[r2SCAN+rVV10] K3Ac3SnS8 (space group R-3m): principal component of the electric field gradient at the potassium site = -1.57 ×10²¹ V/m², (V_xx − V_yy)/V_zz at the K site = 0.38, K quadrupolar coupling magnitude = 2.28 MHz, highest pure quadrupole resonance frequency of potassium = 1.17 MHz, principal component of the electric field gradient at the actinium site = 27.0 ×10²¹ V/m², (V_xx − V_yy)/V_zz at the Ac site = 0.35
[r2SCAN] monoclinic CoRhPd4 intermetallic (space group C2/m): average QTAIM charge of Co = 0.44 e, average QTAIM charge of Rh = 0.09 e, average QTAIM charge of Pd = -0.13 e
[r2SCAN] triclinic Mg3In2Ga2 intermetallic (space group P-1): nearest-neighbour spacing d(Ga–Ga) = 2.65 angstrom, nearest-neighbour bond length d(Mg–Ga) = 2.78 angstrom, nearest-neighbour bond length d(In–Ga) = 2.86 angstrom
[r2SCAN+U+rVV10] triclinic rubidium thallium manganese bromide RbTl2MnBr6 (space group P1): nearest-neighbour bond length d(Mn–Br) = 2.46 angstrom, nearest-neighbour bond length d(Tl–Br) = 3.16 angstrom, nearest-neighbour bond length d(Rb–Br) = 3.21 angstrom
[r2SCAN+rVV10 shifted to the HSE06 gap] rhombohedral Rb4GeBr6 (space group R-3c): n(0) = 1.83, ε_∞ = 3.35, RI at 589 nm = 1.89, long-wavelength Δn = 0.005, birefringence Δn at 589 nm = 0.005, Abbe no. = 19
[r2SCAN] orthorhombic TbNiSn intermetallic (space group Pnma): C_abs/V of a small sphere in water (400–700 nm) = 16 μm²/μm³, C_abs/V of a small sphere in water (700–1350 nm) = 6.9 μm²/μm³
[r2SCAN] Ba8SrPd4 (space group C2/m): Sr atomic magnetic moment μ(Sr) = 0.07 Bohr magnetons
[r2SCAN] rhombohedral Zr3N4 (zirconium(IV) nitride) (space group R-3m): n-type DOS effective mass = 3.5 m0, effective density of states in the conduction band at room temperature = 1.6e+20 cm^-3, energy separation to the next conduction band = 1.40 eV, effective mass of a hole (m*_h) = 0.47 m0, density of states effective mass of holes = 0.44 m0, N_v at room temperature = 7.3e+18 cm^-3
[r2SCAN] monoclinic ordered NiTe0.5Se0.5 (space group Cm): Fermi-level DOS projected onto Ni 3d orbitals (per eV per Ni atom) = 0.65, Fermi-level DOS projected onto Te 5s orbitals (per eV per Te atom) = 0.021, Fermi-level DOS projected onto Te 5p orbitals (per eV per Te atom) = 0.53, Fermi-level DOS projected onto Se 4p orbitals (per eV per Se atom) = 0.45
[r2SCAN+rVV10] tetragonal GdPoCl (space group P4/nmm): energy above the convex hull = 0.0 meV atom⁻¹, energy of cohesion = 4.62 eV per atom, ρ = 8.27 g/cm³, formation enthalpy with spin-orbit coupling = -1.871 eV per atom
[r2SCAN] rhombohedral Ti6VIn intermetallic (space group R-3m): bare conduction-electron plasma energy E_p = 2.06 eV, lowest volume plasmon energy E_p = 15.69 eV, total solar absorptance of an opaque surface = 48 %, luminous transmittance of a 10 nm thick film = 23 %, spectral width of the hyperbolic regime = 0.00 eV, average interband ε₂ between 800 and 2500 nm = 30
[r2SCAN+SOC] orthorhombic CrFe5 intermetallic (space group Cmmm): spin-only saturation magnetization μ₀M_s = 1.71 T